Rb₂AgRhBr₆ (#164) by r²SCAN+rVV10 → E_form -1.11 eV/atom
Ba₂W₃O₁₀(1 0 1̄) surface (#12) by r²SCAN → work function φ 3.68 eV
Ca₄Ta₂O₉(0001) surface (#165) by r²SCAN → surface energy per unit area 0.86 J/m^2
Cs₄In₂S₅ (#2) by r²SCAN+rVV10 → V/N 34.3 Å3/atom
Pb₂(BO₃)Br (#150), gap: own, wavelength: 589, thickness: 500 by r²SCAN → calculated absorption onset relative to the band gap 0.11 eV, calculated EP at the smallest direct gap 1.00 eV, RI at 589 nm 2.15, birefringence at a wavelength of 589 nm 0.029
LiSrBS3 (Pnma) by HSE06 → calculated smallest direct gap 3.46 eV, calculated E_gap with SO coupling 3.42 eV
Ag₂CrCl₆ (#2) by r²SCAN+rVV10 (remark: the magnetic order is undecided) → largest atomic magnetic moment 2.66 μ_B, μ_0M_s 0.00 T
ZrTi₃N₄ (#65) by r²SCAN → polarization-dependent reflectance difference (555 nm) 1 points